[GGA-PBEsol] ruthenium atom replacing aluminum at the Σ3 [1-10](112) symmetric tilt grain boundary in RuAl of CsCl type, antisite areal density 1/0.87 nm⁻² (remark: not checked against measurements): segregation energy from a substitutional site in bulk RuAl (negative if bound) (most stable site) = -1.27 eV
[r2SCAN meta-GGA] Si substituting for Al at the coincidence interface of RuAl(110) with N-terminated TiN(111), substitutional at the Al site under greatest compression, 1.64 nm² per solute, 13:21 supercell matching, rotation 11.3°, in-plane strain in TiN of 1.7% and -1.2% (remark: not checked against measurements; an idealized interface, with no sites tried inside the TiN): segregation energy from a substitutional site in bulk RuAl (negative if bound) = 1.02 eV